Calculated properties

Crystal	System	Functional	Remark	Result
P on the Ru site at the coincidence interface between RuAl(110) and Ta-terminated TaN(0001) in the WC structure	1 solute per 1.51 nm², 6:10 surface unit cell match, twist angle 24.7°, TaN strain 1.6% and -0.5%	r²SCAN	this method missed its lab check; an idealized interface, with no sites tried inside the TaN; a lower, rearranged form isn't counted; its electronic state is unsure; the host has moments that may be an artifact; the conductor would break within itself first	change in ideal work of separation per segregant atom, Rice-Wang thermodynamic model, segregant on the TaN fracture surface (negative if embrittling) -2.25 eV; ΔW_sep (solute on the TaN fracture surface) -0.24 J/m2
interstitial B atom at the Σ5 (210)[001] symmetric tilt boundary of fluorite-structured NiSi2	solute concentration at the boundary of 1 atom/1.30 nm²	r²SCAN	not checked against measurements; the fracture surfaces are metastable; the cut leaves faces that lie above the crystal's plain ones	effect of solute on work of separation, per solute atom, Rice-Wang (positive = cohesion-enhancing, negative = embrittling), without solute rearrangement to other surface sites 0.40 eV; areal change in separation energy caused by the solute, with no solute rearrangement to other sites on the fracture surface 0.05 J/m2; segregation energy to the free surface from an interstitial site in bulk NiSi2, solute left where cleavage leaves it (negative if bound) -3.27 eV